{"formula": "gas-phase reaction AlEt3 + H2O → AlEt2(OH) + C2H6", "xc": "CCSD(T)//PBE0-D3(BJ)", "remark": "not checked against measurements; the reactants first form a complex; the barrier from the reactants' complex may be much higher", "single-step enthalpy of the transition state relative to separated reactants at 298 K [kJ mol⁻¹]": -12.8}